Simulation summary

| crystal | case | functional | remark | result |
|---|---|---|---|---|
| gas-phase reaction SeH2 + H2O → SeH(OH) + H2 | - | ωB97M-V//PBE0-D3(BJ) | not checked against measurements; the barrier from the reactants' complex may be much higher | activation enthalpy at 298 K (one step, from separated reactants) 367.7 kJ/mol; Gibbs energy of activation at 298 K and 1 bar (one step, from separated reactants) 406 kJ/mol; Gibbs energy of activation at 500 K and 1 bar (one step, from separated reactants) 432 kJ/mol; Gibbs energy of activation at 700 K and 1 bar (one step, from separated reactants) 457 kJ/mol |
| gas-phase reaction GeBr4 + NH3 → GeBr3(NH2) + HBr | - | r²SCAN-D4//PBE0-D3(BJ) | not checked against measurements; the barrier from the reactants' complex may be much higher | activation enthalpy at 298 K (one step, from separated reactants) 59.3 kJ/mol |
| the gas-phase abstraction RhCl3 + SiH3 → RhCl2 + SiH3Cl | - | CCSD(T)//ωB97X-D3(BJ) | the same calculation in ωB97M-V missed its lab check on activation energies; a ground state's spin is unsure; a large T1 diagnostic; its basis overbinds saddles with such heavy atoms, so the barrier is probably too low | activation enthalpy at 298 K (from separated reactants, doublet path) -232.1 kJ/mol |
| the gas-phase reaction TaI5 + NH3 → TaI4(NH2) + HI | - | ωB97M(2)//ωB97M-V | not checked against measurements; the barrier from the reactants' complex may be much higher | activation enthalpy at 298 K (one step, from separated reactants) 34.1 kJ/mol |
| the gas-phase reaction ZnMeEt → ZnHMe + C2H4 | - | ωB97M-V//PBE0-D3(BJ) | not checked against measurements | activation enthalpy at 298 K (one step) 192.9 kJ/mol; Gibbs energy of activation at 298 K and 1 bar (one step) 195 kJ/mol; Gibbs energy of activation at 500 K and 1 bar (one step) 196 kJ/mol; Gibbs energy of activation at 700 K and 1 bar (one step) 197 kJ/mol |
| gas-phase reaction GaMe2(NEt2) → GaHMe2 + EtN=CHMe | - | CCSD(T)//PBE0-D3(BJ) | not checked against measurements | activation enthalpy at 298 K (one step) 149.7 kJ/mol |
| the gas-phase reaction W(OEt)6 + NH3 → W(NH2)(OEt)5 + EtOH | - | PBE0-D3(BJ) | not checked against measurements; the barrier from the reactants' complex may be much higher | activation enthalpy at 298 K (one step, from separated reactants) 101.4 kJ/mol; activation entropy at 298 K and 1 bar (one step, from separated reactants) -173 J/(mol K) |
| the gas-phase insertion BBr3 + SiCl2 → BBr2SiBrCl2 | - | r²SCAN-D4//ωB97X-D3(BJ) | the same calculation in ωB97M-V missed its lab check on activation energies | activation enthalpy at 298 K (from separated reactants, singlet path) -10.5 kJ/mol |
| gas-phase reaction Mo(NMe2)4 → MoH(NMe2)3 + MeN=CH2 | - | CCSD(T)//PBE0-D3(BJ) | not checked against measurements; the saddle lies below the separated products; the products need a change of spin | activation enthalpy at 298 K (one step) 107.0 kJ/mol |
| gas-phase reaction GeH3(NHMe) → GeH2 + MeNH2 | - | ωB97M-V//PBE0-D3(BJ) | not checked against measurements | activation enthalpy at 298 K (one step) 227.2 kJ/mol; Gibbs energy of activation at 298 K and 1 bar (one step) 228 kJ/mol; Gibbs energy of activation at 500 K and 1 bar (one step) 228 kJ/mol; Gibbs energy of activation at 700 K and 1 bar (one step) 229 kJ/mol |
| the gas-phase reaction SiCl3(NHiPr) → SiCl3(NH2) + propene | - | ωB97M(2)//PBE0-D3(BJ) | not checked against measurements | activation enthalpy at 298 K (one step) 299.4 kJ/mol |
| gas-phase reaction SiH2Br2 + HF → SiH2FBr + HBr | - | CCSD(T)//PBE0-D3(BJ) | not checked against measurements; the barrier from the reactants' complex may be much higher | activation enthalpy at 298 K (one step, from separated reactants) 107.0 kJ/mol |
| ligand redistribution InCl3(g) + SiH2Cl2(g) → InHCl2(g) + SiHCl3(g) | - | PW6B95-D3(BJ)//ωB97X-D3(BJ) | not checked against measurements | activation enthalpy at 298 K (from separated reactants, singlet path) 63.2 kJ/mol |
| gas-phase reaction Hf(N(CH3)2)4 + SiH3NHSiH3 → Hf(N(SiH3)2)(N(CH3)2)3 + HN(CH3)2 | second reactant: a molecular model of an imide bridge; surface modeled: silicon nitride | ωB97M-V//ωB97X-D3(BJ) | not checked against measurements | activation enthalpy at 298 K (from separated reactants, singlet path) -13.5 kJ/mol |
| gas-phase reaction S(NEtMe)2 → S(NHMe)(NEtMe) + C2H4 | - | r²SCAN-D4//PBE0-D3(BJ) | not checked against measurements | activation enthalpy at 298 K (one step) 262.4 kJ/mol |
| gas-phase reaction Si(CH3)3(N(CH3)2) + Si(OH)3(Si(OH)3) → Si(CH3)3(Si(OH)3) + Si(OH)3(N(CH3)2) | second reactant: a molecular model of an oxygen vacancy, which is an Si-Si bond; surface modeled: silica | PBE0-D3(BJ)//ωB97X-D3(BJ) | not checked against measurements; part of the path wasn't followed, so the barrier may be higher | activation enthalpy at 298 K (from separated reactants, singlet path) 101.4 kJ/mol |
| gas-phase reaction Al(tBu)Cl2 → AlHCl2 + Me2C=CH2 | - | ωB97M-V//PBE0-D3(BJ) | this method missed its lab check | activation enthalpy at 298 K (one step) 150.7 kJ/mol; Gibbs energy of activation at 298 K and 1 bar (one step) 158 kJ/mol; Gibbs energy of activation at 500 K and 1 bar (one step) 163 kJ/mol; Gibbs energy of activation at 700 K and 1 bar (one step) 167 kJ/mol |
| the gas-phase reaction TiF4 + H2S → TiF3(SH) + HF | - | ωB97M(2)//PBE0-D3(BJ) | not checked against measurements; the saddle lies below the separated products; the barrier from the reactants' complex may be much higher | activation enthalpy at 298 K (one step, from separated reactants) 83.4 kJ/mol |
| gas-phase reaction GeMe3(NEt2) → GeMe3(NHEt) + C2H4 | - | PBE0-D3(BJ) | not checked against measurements | activation enthalpy at 298 K (one step) 252.1 kJ/mol; activation entropy at 298 K and 1 bar (one step) -5 J/(mol K) |
| gas-phase reaction MoCl5 + cyclo[NHSiH2NHSiH2] → Mo(cyclo[NSiH2NHSiH2])Cl4 + HCl | second reactant: a molecular model of a silazane ring of two Si; surface modeled: silicon nitride | PW6B95-D3(BJ)//ωB97X-D3(BJ) | not checked against measurements; a structure keeps a stray imaginary mode | activation enthalpy at 298 K (from separated reactants, doublet path) -10.6 kJ/mol |
| gas-phase reaction CH3CH2SH + Si(CH3)(OSiH3)3 → CH4 + Si(OSiH3)3(SCH2CH3) | second reactant: a molecular model of a methyl; surface modeled: a low-k organosilicate | r²SCAN-D4//ωB97X-D3(BJ) | not checked against measurements | activation enthalpy at 298 K (from separated reactants, singlet path) 201.8 kJ/mol |
| gas-phase formation of Ir(CH3O)F5 and HF from IrF6 and CH3OH by protonolysis | - | PW6B95-D3(BJ)//ωB97X-D3(BJ) | the same calculation in ωB97M-V missed its lab check on activation energies; strong spin-orbit coupling is left out | activation enthalpy at 298 K (from separated reactants, quartet path) 84.4 kJ/mol |
| gas-phase reaction C6H5NH2 + cyclo[OSiH2OSiH2OSiH2] → C6H5NHSiH2OSiH2OSiH2OH | second reactant: a molecular model of a siloxane ring of three Si; surface modeled: silica | PBE0-D3(BJ)//ωB97X-D3(BJ) | not checked against measurements | activation enthalpy at 298 K (from separated reactants, singlet path) 109.1 kJ/mol |
| gas-phase reaction SiH3CH3 → CH4 + SiH2 | - | ωB97M-V//PBE0-D3(BJ) | this method missed its lab check on main-group barriers | activation enthalpy at 298 K (one step) 301.2 kJ/mol |